DFT results

Compound	Symmetry	System	Method	Remark	Result	experimental value
HfPtGe	P31m, #157	-	DFT (r2SCAN)	-	c-axis lattice parameter 3.889 Å	-
YSc3In2N6	P-3m1, #164	neutral vacant In site (Vac_{In}), 36-atom supercell, referenced to the pure elements	SCAN+rVV10	doubtful: it includes the strain energy of another functional's geometry	E_f 5.7 eV	-
AcOBr	P4/nmm, #129	-	DFT (PBEsol)	-	lattice parameter along the a axis 4.262 Å; c-axis lattice parameter 7.432 Å	a = 4.28, c = 7.41 Å
MgNb2Rh3	P4/mmm	(110) surface, 6.2 Å film	hybrid DFT (HSE06)	doubtful: it includes the strain energy of another functional's geometry	γ_surf 2.1 J/m²	-